Calculated properties

A (100) slab of Au4Cu5Zn intermetallic in No. 12 (13.4 Å film) was studied in r²SCAN+SOC (remark: doubtful), where its density of states within about 0.2 eV of the Fermi level equals 0.296 states/eV per atom.
A (100) slab of MnNi5 intermetallic in No. 65 (3.5 Å film) was studied in r2SCAN, where its density of states within about 0.2 eV of the Fermi level equals 1.262 states/eV per atom, its spin polarisation near the Fermi level equals -71.52 % and its largest spin moment on one atom equals 4.163 μB.
Within HSE06, a slab model of the (001) surface of Ti2Rh3 intermetallic (about 8 Å thick) is found to have a density of states within about 0.2 eV of the Fermi level of 0.715 states/eV per atom.
Within PBEsol, a (11-20) slab of CoPdNi2 intermetallic in No. 187 (3.8 Å film) is found to have a density of states within about 0.2 eV of the Fermi level of 1.381 states/eV per atom, a spin polarisation near the Fermi level of -73.04 % and a largest spin moment on one atom of 1.995 μB.
A slab model of the (110) surface of Sc2NiAl intermetallic (about 9 Å thick, with In for the outermost Al) was studied in vdW-DF3-opt1, where its density of states within about 0.2 eV of the Fermi level equals 0.803 states/eV per atom.
Within vdW-DF2, V7Ru in I4/mmm is found to have a density of states within about 0.2 eV of the Fermi level of 1.123 states/eV per atom.
Within r2SCAN, the (11-20) surface of ScPt4Al3 in R-3m (8.6 Å film) is found to have a density of states within about 0.2 eV of the Fermi level of 0.406 states/eV per atom.
Within HISS, the Sc4InC2S (11-20) surface in No. 187 (8.4 Å film) (remark: doubtful) is found to have a density of states within about 0.2 eV of the Fermi level of 0.293 states/eV per atom.
Within rev-vdW-DF2, the B19 VPt (001) surface in No. 51 (9.5 Å film) is found to have a density of states within about 0.2 eV of the Fermi level of 1.306 states/eV per atom.
Within HISS, a (001) slab of Mg5Pt2 intermetallic in No. 15 (3.7 Å film) (remark: doubtful) is found to have a density of states within about 0.2 eV of the Fermi level of 0.388 states/eV per atom.
Within r²SCAN+SOC, the (11-20) surface of WC-type HfS in P-6m2 (8.4 Å film) is found to have a density of states within about 0.2 eV of the Fermi level of 0.551 states/eV per atom.
Co2Ga2Sn intermetallic in No. 164 was studied in r2SCAN, where its density of states within about 0.2 eV of the Fermi level equals 0.703 states/eV per atom.
A (110) slab of Sc4NbCo5 intermetallic in No. 123 (8.7 Å film) was studied in r²SCAN+rVV10, where its density of states within about 0.2 eV of the Fermi level equals 0.625 states/eV per atom, its spin polarisation near the Fermi level equals -6.54 % and its largest spin moment on one atom equals 1.425 μB.
Within BEEF-vdW, the (001) surface of Sc5Co2 in C2/c (9.5 Å film) is found to have a density of states within about 0.2 eV of the Fermi level of 1.084 states/eV per atom.
Within r2SCAN, Hf3NbAl2C2 (hafnium niobium aluminum carbide) in No. 156 is found to have a density of states within about 0.2 eV of the Fermi level of 0.317 states/eV per atom.
A (101) slab of Ti4WGe3 (titanium tungsten germanide) in No. 140 (9.0 Å film) was studied in r²SCAN+SOC, where its density of states within about 0.2 eV of the Fermi level equals 0.865 states/eV per atom.
The (101) surface of Y2Au2Bi in P4/mbm (10.3 Å film) was studied in EV93, where its density of states within about 0.2 eV of the Fermi level equals 0.621 states/eV per atom.
A slab model of the (001) surface of Fe4Co3 intermetallic (about 10 Å thick ({100} on the underlying cubic axes)) was studied in MS-B86bl, where its density of states within about 0.2 eV of the Fermi level equals 0.818 states/eV per atom, its spin polarisation near the Fermi level equals -62.59 % and its largest spin moment on one atom equals 3.096 μB.
A (001) slab of In2GaSb3 (indium gallium antimonide) in No. 12 (16.8 Å film) was studied in r2SCAN, where its density of states within about 0.2 eV of the Fermi level equals 0.448 states/eV per atom.
Within r²SCAN+rVV10, a (100) slab of Zr2Co2Au intermetallic in No. 127 (10.3 Å film) is found to have a density of states within about 0.2 eV of the Fermi level of 1.055 states/eV per atom.
Within r2SCAN, the (100) surface of HfCu4Zn4 in I4/mmm (4.2 Å film) (remark: doubtful) is found to have a density of states within about 0.2 eV of the Fermi level of 0.403 states/eV per atom.
Within HSE12s, Sr4Ag intermetallic in No. 87 is found to have a density of states within about 0.2 eV of the Fermi level of 1.058 states/eV per atom.
A (10-10) slab of Sc4RhAu2Ag intermetallic in No. 166 (4.1 Å film) was studied in r²SCAN+SOC (remark: doubtful), where its density of states within about 0.2 eV of the Fermi level equals 1.003 states/eV per atom.
Within r²SCAN+SOC, a (110) slab of Zr5MoRh4 intermetallic in No. 123 (4.7 Å film) (remark: doubtful) is found to have a density of states within about 0.2 eV of the Fermi level of 0.894 states/eV per atom.
Within r2SCAN, a slab model of the (110) surface of GdCu intermetallic (about 12 Å thick, with Ag for the outermost Cu) is found to have a density of states within about 0.2 eV of the Fermi level of 1.001 states/eV per atom, a spin polarisation near the Fermi level of 18.23 % and a largest spin moment on one atom of 7.330 μB.
A (001) slab of TiGa2 intermetallic in No. 141 (12.1 Å film) was studied in vdW-DF-cx, where its density of states within about 0.2 eV of the Fermi level equals 0.420 states/eV per atom.
Within vdW-DF-cx, the (11-20) surface of FeIr2 in P-3m1 (6.7 Å film) is found to have a density of states within about 0.2 eV of the Fermi level of 1.341 states/eV per atom, a spin polarisation near the Fermi level of -3.83 % and a largest spin moment on one atom of 3.033 μB.
A (101) slab of RhSn2 intermetallic in No. 140 (4.2 Å film) was studied in BEEF-vdW, where its density of states within about 0.2 eV of the Fermi level equals 0.648 states/eV per atom.
The (100) surface of YOs2Si2 in I4/mmm (8.2 Å film) was studied in r2SCAN, where its density of states within about 0.2 eV of the Fermi level equals 0.786 states/eV per atom.
Within r2SCAN, the niobium dioxide (001) surface in No. 14 (7.6 Å film) is found to have a density of states within about 0.2 eV of the Fermi level of 0.401 states/eV per atom.
Within r²SCAN+D3(BJ)-ATM+SOC, a (101) slab of HfV2Ga4 intermetallic in No. 139 (4.0 Å film) is found to have a density of states within about 0.2 eV of the Fermi level of 0.948 states/eV per atom.
A (010) slab of Co6Ga5Al intermetallic in No. 65 (6.0 Å film) was studied in N12, where its density of states within about 0.2 eV of the Fermi level equals 0.889 states/eV per atom.